r2SCAN+D3(BJ) predicts that CO₂ (P4₂/mnm) (pressure: 8 GPa) has a photon energy at which the absorption coefficient reaches 10 μm⁻¹ of 8.031 eV, a reflectance R at λ = 589 nm of 6.791 %, a refractive index n (λ = 589 nm) of 1.705, an absorption index k at 589 nm of 0.000, a refractive index n (λ = 193 nm) of 1.991 and an absorption index k at 193 nm of 0.000. Experiment gives CO2 (solid, Pa-3) at ambient pressure a refractive index of 1.41 (at 589 nm).